Computed values

| Crystal | Case | Functional | Remark | Result |
|---|---|---|---|---|
| unsupported 6-cation-layer ZrO2 (010) slab cleaved from the monoclinic P21/c phase | after in-plane lattice relaxation, areas referred to the as-cut slab, bare surfaces | HSE06 on r2SCAN+rVV10 geometries | not checked against measurements; the k-mesh can miss a band edge | IP (average of both sides) 8.97 eV; EA (average of both surfaces) 3.81 eV; computed bandgap energy (counting any surface states) 5.16 eV |
| unsupported 8-cation-layer Hf0.5Zr0.5O2 (-101) slab cleaved from the monoclinic P21/c phase | 35 Å² in-plane cell with alternate Hf and Zr layers, 1 O replaced by 1 × 2 F at each of the two surfaces | r2SCAN+rVV10 | not checked against measurements; the k-mesh can miss a band edge | IP (average of both sides) 8.68 eV; EA (average of both surfaces) 4.25 eV; computed bandgap energy (counting any surface states) 4.43 eV |
| unsupported 8-cation-layer HfO2 (111) slab cleaved from the monoclinic P21/c phase | 49 Å² surface cell, 4 H2O added to each of the top and bottom faces | one-shot HSE06 on r2SCAN+rVV10 orbitals and geometries | this method missed its lab check; sensitive to the arrangement of H; the k-mesh can miss a band edge | ionization energy (IE) from the bulk VBM to the mean vacuum level of the two faces 7.05 eV |